Calculated properties

TASK predicts that interstitial-type O defect near the boundary of non-crystalline SiO2 on non-crystalline InGaZnO4 (a-InGaZnO4, 4.7 Å from interface 1, neighbours 1 Ga + 1 In + 1 O at q = +2, 2 Ga + 2 In at q = -2) (remark: one site in one model; a metastable level in HSE06; the glass itself may hold the carrier; includes a wider rearrangement of the stack; not converged with the cell's size; the same calculation in HSE06 missed its lab check) has a (-1/-2) charge transition level above the VBM of amorphous InGaZnO4 of 0.51 eV.